Simulation summary

crystal; system; theory; remark; result
aminated m-HfO2(001) with 3.8 bridging NH2/nm² and 3.8 bridging OH/nm²; reaction MoF6 → MoF5* + F*, surface cell area 1.06 nm²; rev-vdW-DF2//r²SCAN+rVV10; "r2SCAN+rVV10 missed its lab check on barriers; includes a surface proton's move; other bonds change too; the slab has a lower form"; activation barrier from the adsorbed state 0.28 eV
bare TiN(100); "reaction ZnEt2 → ZnEt* + Et* (ZnEt2 = diethylzinc) at a full inhibitor layer of aniline (bound by aniline → C6H6N* + ½ H2; 4.5 per nm²), less one molecule per cell,, 1.78 nm² cell, gas at 10 Pa"; transition-state theory on optB88-vdW//r²SCAN+rVV10; "not checked against measurements; its electronic state is in doubt; the product can fall back, so it assumes a further step that takes 1 s; with estimated vibrations"; "log10 of the net rate per site in s⁻¹ at 150 °C, for this reaction in the absence of competing ones -5.1; log10 of the net rate per site in s⁻¹ at 250 °C, for this reaction in the absence of competing ones -6.7; log10 of the net rate per site in s⁻¹ at 350 °C, for this reaction in the absence of competing ones -7.8"